Simulation summary

crystal, case, theory, remark, ⁶⁷Zn quadrupole coupling constant (C_Q) [MHz]
amorphous InGaZnO₄ (a-InGaZnO₄), "Zn atom (bonded to 4 O; 3.23 Å from the defect) at interstitial H (charge -1; as H on metal; nearest metals Ga at 1.7 Å, Zn at 1.7 Å, Zn at 2.8 Å, Ga at 3.1 Å and Zn at 3.2 Å)", HSE06 on r2SCAN geometries, such values missed their lab check; a learned potential made the glass; usually not the lowest form at this charge, -17.3